Simulation summary

Crystal & Space group & Case & Method & Remark & Result \\
\hline
amorphous Si$_{3}$N$_{4}$ with NH$_{2}$ and NH surface densities of 4.3 and 4.3 nm⁻², respectively & - & C atom (in C11H20O2; bonded to 4 C; C-C 1.52 to 1.54 Å) of reacted 2,2,6,6-tetramethyl-3,5-heptanedione (enol) (inserted into a surface Si-N bond), coverage 0.43 per nm² & r2SCAN ΔSCF on r2SCAN+rVV10 geometries & not checked against measurements; one small patch, and a learned potential made the glass; the surface is metastable, as it has a lower form; other products may be lower & core-level C 1s binding-energy shift (relative to C bonded to 4 C in gaseous Hthd, 1.51, 1.53, 1.54 and 1.54 Å from its heavy neighbours) -1.28 eV; initial-state part of the C 1s shift (relative to C bonded to 4 C in gaseous Hthd, 1.51, 1.53, 1.54 and 1.54 Å from its heavy neighbours) -0.52 eV; final-state (screening) part of the C 1s shift (relative to C bonded to 4 C in gaseous Hthd, 1.51, 1.53, 1.54 and 1.54 Å from its heavy neighbours) -0.76 eV \\
pristine iridium (111) substrate & - & C atom (bonded to H and 2 C, and to Ir of the surface; one of 3 alike) of intact adsorbed HfCp(NMe2)3, coverage 0.98 per nm² & PBEsol ΔSCF on r2SCAN+rVV10 geometries & not checked against measurements; partly dissociated, with a bond stretched by over 18% & core-level C 1s binding-energy shift (relative to C bonded to H, 2 C and Hf in gaseous HfCp(NMe2)3, after adding the adsorbate-free surface's work function) -0.52 eV \\
hydroxylated α-Al$_{2}$O$_{3}$(0001) (15.3 bridging OH/nm²) & - & C atom (bonded to 3 H and N; one of 4 alike) of intact adsorbed Zr(NEtMe)4, coverage 0.73 per nm² & PBEsol ΔSCF on r2SCAN+rVV10 geometries & not checked against measurements & core-level C 1s binding-energy shift (relative to C bonded to 3 H and N in gaseous Zr(NEtMe)4, a mean over 4 such atoms) -1.06 eV \\
surface-hydroxylated m-HfO$_{2}$(-111) (2.3 OH_t and 2.3 OH_br per nm²) & - & C atom (bonded to 2 H, N and C; one of 8 alike) of intact adsorbed Hf(NEt2)4, coverage 0.57 per nm² & HSE06 ΔSCF on r2SCAN+rVV10 geometries & not checked against measurements; at best metastable, as a reacted form is lower & core-level C 1s binding-energy shift (relative to C bonded to 2 H, N and C in gaseous Hf(NEt2)4, a mean over 8 such atoms) -0.49 eV \\
SiO$_{2}$/4H-SiC (polar faces) & - & C atom (bonded to 4 Si at 1.77 to 1.87 Å; 2.8 Å from the defect's centre; 1.6 Å into the 4H-SiC from the interface at the Si face (0001) of 4H-SiC) at interstitial H (charge +1; 1.1 Å into the amorphous SiO2 from the interface at the Si face (0001) of 4H-SiC) in a stack & HSE06 ΔSCF & atoms' shifts narrowly missed their lab check; one small model of the interface & core-level C 1s binding-energy shift (relative to the mean line inside the 4H-SiC without the defect) 0.25 eV \\
pristine molybdenum (110) substrate & - & C atom (in C8H20N2Si; bonded to 2 H, N and C; C-N 1.46 Å, C-C 1.52 Å; one of 2 alike) of reacted SiH2(NEt2)2 (split into C8H21N2Si (on Mo) and H (on Mo)), coverage 0.65 per nm² & RPBE ΔSCF on r2SCAN+rVV10 geometries & not checked against measurements; other products may be lower & core-level C 1s binding-energy shift (relative to C bonded to 2 H, N and C in gaseous SiH2(NEt2)2, after adding the adsorbate-free surface's work function) -0.99 eV \\
bare cubic TaN(100), distorted & - & C atom (bonded to H, 2 C and Pt) of intact adsorbed Pt(MeCp)Me3, coverage 0.65 per nm² & r2SCAN ΔSCF on r2SCAN+rVV10 geometries & not checked against measurements; the thin slab distorts; the surface is metastable, as it has a lower form; partly dissociated, with a bond stretched by over 18%; the slab is probably too thin, so it may be 0.4 eV off & core-level C 1s binding-energy shift (relative to C bonded to H, 2 C and Pt in gaseous Pt(MeCp)Me3, 1.42, 1.43 and 2.33 Å from its heavy neighbours, after adding the adsorbate-free surface's work function) -1.81 eV; initial-state part of the C 1s shift (relative to C bonded to H, 2 C and Pt in gaseous Pt(MeCp)Me3, 1.42, 1.43 and 2.33 Å from its heavy neighbours, after adding the adsorbate-free surface's work function) -0.08 eV; final-state (screening) part of the C 1s shift (relative to C bonded to H, 2 C and Pt in gaseous Pt(MeCp)Me3, 1.42, 1.43 and 2.33 Å from its heavy neighbours, after adding the adsorbate-free surface's work function) -1.73 eV \\
(2×2)-O_hcp/Ru(0001) at θ_O = 0.25 & - & C atom (in C2H5Zn; bonded to 3 H and C) of reacted ZnEt2 (split into C2H5Zn (on Ru) and C2H5 (on Ru)), coverage 0.57 per nm² & PBEsol ΔSCF on r2SCAN+rVV10 geometries & not checked against measurements; other products may be lower & core-level C 1s binding-energy shift (relative to C bonded to 3 H and C in gaseous ZnEt2, after adding the adsorbate-free surface's work function) -1.11 eV \\
TiO$_{2}$(101) (anatase, clean surface) & - & C atom (bonded to O and Co; one of 2 alike) of intact adsorbed CoCp(CO)2, coverage 0.86 per nm² & PBEsol ΔSCF on r2SCAN+rVV10 geometries & not checked against measurements; less sure, as electrons probably drifted into a level that the hole pulls down & core-level C 1s binding-energy shift (relative to C bonded to O and Co in gaseous CoCp(CO)2) -0.19 eV \\
pristine platinum (111) substrate & - & C atom (in CH3; bonded to 3 H, and to Pt of the surface; one of 2 alike) of reacted AlMe3 (split into CH3Al (on Pt) and 2 × CH3 (on Pt)), coverage 0.94 per nm² & r2SCAN ΔSCF on r2SCAN+rVV10 geometries & not checked against measurements; other products may be lower & core-level C 1s binding-energy shift (relative to C bonded to 3 H and Al in gaseous AlMe3, after adding the adsorbate-free surface's work function) -0.71 eV; initial-state part of the C 1s shift (relative to C bonded to 3 H and Al in gaseous AlMe3, after adding the adsorbate-free surface's work function) 2.30 eV; final-state (screening) part of the C 1s shift (relative to C bonded to 3 H and Al in gaseous AlMe3, after adding the adsorbate-free surface's work function) -3.01 eV \\
clean GaAs(110) & - & C atom (bonded to H and 2 C; one of 5 alike) of intact adsorbed aniline, coverage 0.74 per nm² & r2SCAN ΔSCF on r2SCAN+rVV10 geometries & not checked against measurements; less sure, as electrons probably drifted into a level that the hole pulls down & core-level C 1s binding-energy shift (relative to C bonded to H and 2 C in gaseous aniline, a mean over 5 such atoms) 0.00 eV; final-state (screening) part of the C 1s shift (relative to C bonded to H and 2 C in gaseous aniline, a mean over 5 such atoms) -1.23 eV \\
bare Co(0001) & - & C atom (in C2H6Al; bonded to 3 H and Al; C-Al 2.02 Å) of the adsorbed product of the step AlHMe2 → AlMe2* + H*, coverage 1.19 per nm² & RPBE ΔSCF on r2SCAN+rVV10 geometries & not checked against measurements; the product may have lower forms & core-level C 1s binding-energy shift (relative to C bonded to 3 H and Al in gaseous AlHMe2, after adding the adsorbate-free surface's work function) -1.74 eV \\
4H-SiC & P63mc & Be on Si's site next to vanadium (V, which isn't a vacancy) on Si's site, 4H polytype, charge -1, on the Si site with 4 C at 1.88 to 1.89 Å and the Si site with 4 C at 1.89 to 1.90 Å, atom: C with 1 V at 1.83 Å, 2 Si at 1.85 to 1.86 Å and 1 Be at 2.05 Å, 1.8 Å from the defect & r2SCAN ΔSCF & such values missed their lab check & core-level C 1s binding-energy shift (relative to the same site in the perfect crystal) -0.94 eV; core-level C 1s binding-energy shift (relative to the mean over C's sites in the perfect crystal) -0.97 eV; initial-state part of the C 1s shift (relative to the same site in the perfect crystal) -0.52 eV; final-state (screening) part of the C 1s shift (relative to the same site in the perfect crystal) -0.42 eV \\
W(110), with half a layer of O in threefold hollows (2×1) & - & C atom (in C5MoO5; bonded to O and Mo; one of 5 alike) of reacted Mo(CO)6 (split into C5MoO5 (on O) and CO (on W)), coverage 0.88 per nm² & r2SCAN ΔSCF on r2SCAN+rVV10 geometries & not checked against measurements; other products may be lower & core-level C 1s binding-energy shift (relative to C bonded to O and Mo in gaseous hexacarbonylmolybdenum, after adding the adsorbate-free surface's work function) -2.22 eV; initial-state part of the C 1s shift (relative to C bonded to O and Mo in gaseous hexacarbonylmolybdenum, after adding the adsorbate-free surface's work function) 0.04 eV; final-state (screening) part of the C 1s shift (relative to C bonded to O and Mo in gaseous hexacarbonylmolybdenum, after adding the adsorbate-free surface's work function) -2.26 eV \\
clean m-ZrO$_{2}$(-111) & - & C atom (in C3H7O; bonded to H, O and 2 C) of reacted Ti(OiPr)4 (split into C9H21O3Ti (on O and Zr) and C3H7O (on Zr)), coverage 0.56 per nm² & r2SCAN ΔSCF on r2SCAN+rVV10 geometries & not checked against measurements; other products may be lower & core-level C 1s binding-energy shift (relative to C bonded to H, O and 2 C in gaseous Ti(OiPr)4) -0.68 eV; initial-state part of the C 1s shift (relative to C bonded to H, O and 2 C in gaseous Ti(OiPr)4) 0.31 eV; final-state (screening) part of the C 1s shift (relative to C bonded to H, O and 2 C in gaseous Ti(OiPr)4) -0.99 eV \\
(101)-oriented α-cristobalite SiO$_{2}$ with a single-silanol surface concentration of 4.9 × 10¹⁴ cm⁻² & - & C atom (in C8H21HfN2O2; bonded to 2 H, O and C; one of 2 alike) of the adsorbed product of the step O-Hf(NEtMe)3* + glycol → O-Hf(NEtMe)2(OCH2CH2OH)* + HNEtMe (earlier: Hf(NEtMe)4 binds at O-H and loses NEtMe as HNEtMe), coverage 0.61 per nm² & HSE06 ΔSCF on r2SCAN+rVV10 geometries & not checked against measurements; the product may have lower forms & core-level C 1s binding-energy shift (relative to C bonded to 2 H, O and C in gaseous glycol, a mean over 2 such atoms) -0.02 eV \\